Within r²SCAN+rVV10, wurtzite ZnO alloyed with Li and Al at 4.17% and 4.17% of the cation sites, respectively (stress-free, one quasi-random Zn44Li2Al2O48 cell, uniform polarization reversal through the layered hexagonal structure) (remark: this method missed its lab check; real films switch at far lower fields) is found to have a homogeneous-switching coercive field from the path's steepest slope, forward of 17.6 MV/cm and an intrinsic Ec from the steepest slope of the path (backward) of 17.4 MV/cm.

N-doped Pca2₁ HfO2 with N substituting on 3.12% of the anion sublattice and compensating O vacancies on 1.56% of O sites ((111) film at 0% biaxial strain, Hf32O61N2 cell, uniform polarization reversal with oxygen crossing the cation planes, through Pbcm) was studied in r²SCAN+rVV10 (remark: this method missed its lab check; real films switch at far lower fields), where its homogeneous-switching coercive field from the path's steepest slope, forward equals 20.0 MV/cm and its intrinsic Ec from the steepest slope of the path (backward) equals 19.0 MV/cm.

Within DFT-LDA, polar orthorhombic HfO2 (space group 29) with cation-site La at 6.25% and compensating O vacancies on 1.56% of the O sublattice ((111) film at -1% biaxial strain, one quasi-random Hf30La2O63 cell, uniform polarization reversal through the tetragonal structure) (remark: the same calculation in r2SCAN+rVV10 missed its lab check; the tetragonal structure is distorted; real films switch at far lower fields) is found to have a homogeneous-switching coercive field from the path's steepest slope, forward of 12.5 MV/cm and an intrinsic Ec from the steepest slope of the path (backward) of 11.1 MV/cm.

Within DFT (PBEsol), polar orthorhombic HfO2 (space group 29) with cation-site Ca at 6.25% and compensating O vacancies on 3.12% of the O sublattice ((111) film at +2% biaxial strain, one quasi-random Hf30Ca2O62 cell, uniform polarization reversal through the tetragonal structure) (remark: the same calculation in r2SCAN+rVV10 missed its lab check; the tetragonal structure is distorted; real films switch at far lower fields) is found to have a homogeneous-switching coercive field from the path's steepest slope, forward of 9.9 MV/cm and an intrinsic Ec from the steepest slope of the path (backward) of 6.0 MV/cm.

Within DFT (PBEsol), titanium-doped ZrO2 in the polar Pca2_1 phase, Ti on 12.5% of cation sites ((001) film at -2% biaxial strain, one quasi-random Zr28Ti4O64 cell, uniform polarization reversal with oxygen crossing the cation planes, through Pbcm) (remark: the same calculation in r2SCAN+rVV10 missed its lab check; real films switch at far lower fields) is found to have a homogeneous-switching coercive field from the path's steepest slope, forward of 11.6 MV/cm and an intrinsic Ec from the steepest slope of the path (backward) of 11.5 MV/cm.

Within DFT (PBEsol), La- and V-codoped o-ZrO2 (Pca2₁), La at 9.38% and V at 9.38% of the cation sublattice (stress-free, one quasi-random Zr26La3V3O64 cell, uniform polarization reversal with the polar and spacer layers swapping roles) (remark: the same calculation in r2SCAN+rVV10 missed its lab check; the polar phase is strongly distorted; real films switch at far lower fields) is found to have a homogeneous-switching coercive field from the path's steepest slope, forward of 4.7 MV/cm and an intrinsic Ec from the steepest slope of the path (backward) of 5.4 MV/cm.

Within r²SCAN+rVV10, Hf0.5Zr0.5O2 in the polar orthorhombic Pca2_1 phase ((011) film at +2% biaxial strain, one quasi-random Hf16Zr16O64 cell, uniform polarization reversal through the tetragonal structure) (remark: this method missed its lab check; the tetragonal structure is distorted; real films switch at far lower fields) is found to have a homogeneous-switching coercive field from the path's steepest slope, forward of 13.3 MV/cm and an intrinsic Ec from the steepest slope of the path (backward) of 12.7 MV/cm.

cerium-doped Hf0.5Zr0.5O2 in the polar Pca2_1 phase, Ce on 12.5% of cation sites ((111) film at +2% biaxial strain, one quasi-random Hf14Zr14Ce4O64 cell, uniform polarization reversal with oxygen crossing the cation planes, through Pbcm) was studied in DFT-LDA (remark: the same calculation in r2SCAN+rVV10 missed its lab check; real films switch at far lower fields), where its homogeneous-switching coercive field from the path's steepest slope, forward equals 16.3 MV/cm and its intrinsic Ec from the steepest slope of the path (backward) equals 16.7 MV/cm.

Within r²SCAN+rVV10, ZrO2 (orthorhombic, Pca21, polar) with 1.56% of the anions replaced by S (stress-free, Zr32O63S cell, uniform polarization reversal with oxygen crossing the cation planes, through Pbcm) (remark: this method missed its lab check; real films switch at far lower fields) is found to have a homogeneous-switching coercive field from the path's steepest slope, forward of 12.4 MV/cm and an intrinsic Ec from the steepest slope of the path (backward) of 12.4 MV/cm.

Al0.75Sc0.25N (wurtzite), Si content 6.25% of cation sites, compensating cation vacancies 2.08% of cation sites ((0001) film at +2% biaxial strain, one quasi-random Al32Sc12Si3N48 cell, uniform polarization reversal through the layered hexagonal structure) was studied in r2SCAN meta-GGA (remark: the same calculation in r2SCAN+rVV10 missed its lab check; real films switch at far lower fields), where its homogeneous-switching coercive field from the path's steepest slope, forward equals 19.5 MV/cm and its intrinsic Ec from the steepest slope of the path (backward) equals 20.4 MV/cm.

Within r²SCAN+rVV10, polar orthorhombic ZrO2 (space group 29) with cation-site Be at 3.12% and compensating O vacancies on 1.56% of the O sublattice ((111) film at -2% biaxial strain, one quasi-random Zr31BeO63 cell, uniform polarization reversal through the tetragonal structure) (remark: this method missed its lab check; real films switch at far lower fields) is found to have a homogeneous-switching coercive field from the path's steepest slope, forward of 13.1 MV/cm and an intrinsic Ec from the steepest slope of the path (backward) of 10.7 MV/cm.

Within r²SCAN+rVV10, Al0.75Sc0.25N (wurtzite), Hf content 6.25% of cation sites, compensating cation vacancies 2.08% of cation sites ((0001) film at -1% biaxial strain, one quasi-random Al32Sc12Hf3N48 cell, uniform polarization reversal through the layered hexagonal structure) (remark: this method missed its lab check; real films switch at far lower fields) is found to have a homogeneous-switching coercive field from the path's steepest slope, forward of 24.1 MV/cm and an intrinsic Ec from the steepest slope of the path (backward) of 23.6 MV/cm.

Within r²SCAN+rVV10, polar orthorhombic ZrO2 (space group 29) with cation-site Zn at 3.12% and compensating O vacancies on 1.56% of the O sublattice ((111) film at +2% biaxial strain, one quasi-random Zr31ZnO63 cell, uniform polarization reversal through the tetragonal structure) (remark: this method missed its lab check; real films switch at far lower fields) is found to have a homogeneous-switching coercive field from the path's steepest slope, forward of 5.4 MV/cm and an intrinsic Ec from the steepest slope of the path (backward) of 5.3 MV/cm.

tin-doped HfO2 in the polar Pca2_1 phase, Sn on 6.25% of cation sites ((111) film at 0% biaxial strain, one quasi-random Hf30Sn2O64 cell, uniform polarization reversal with the polar and spacer layers swapping roles) was studied in r2SCAN meta-GGA (remark: the same calculation in r2SCAN+rVV10 missed its lab check; real films switch at far lower fields), where its homogeneous-switching coercive field from the path's steepest slope, forward equals 10.8 MV/cm and its intrinsic Ec from the steepest slope of the path (backward) equals 10.8 MV/cm.

wurtzite GaN alloyed with Ca and Zr at 16.7% and 16.7% of the cation sites, respectively ((0001) film at 0% biaxial strain, one quasi-random Ga32Ca8Zr8N48 cell, uniform polarization reversal through the layered hexagonal structure) was studied in DFT (PBEsol) (remark: the same calculation in r2SCAN+rVV10 missed its lab check; real films switch at far lower fields), where its homogeneous-switching coercive field from the path's steepest slope, forward equals 23.7 MV/cm and its intrinsic Ec from the steepest slope of the path (backward) equals 25.2 MV/cm.

wurtzite Al0.75Sc0.25N with O on 6.25% of the anion sites and compensating vacancies on 2.08% of the cation sites ((0001) film at -2% biaxial strain, one quasi-random Al35Sc12N45O3 cell, uniform polarization reversal through the layered hexagonal structure) was studied in r²SCAN+rVV10 (remark: this method missed its lab check; real films switch at far lower fields), where its homogeneous-switching coercive field from the path's steepest slope, forward equals 35.8 MV/cm and its intrinsic Ec from the steepest slope of the path (backward) equals 35.3 MV/cm.